Computed values

| formula | symmetry | functional | formation enthalpy [eV atom⁻¹] |
|---|---|---|---|
| rhombohedral TlDyIn2Cl6 | R3, rhombohedral | r²SCAN+rVV10 | -1.70 |
| tetragonal TaWAl6 | P4/mmm, tetragonal | r²SCAN | -0.25 |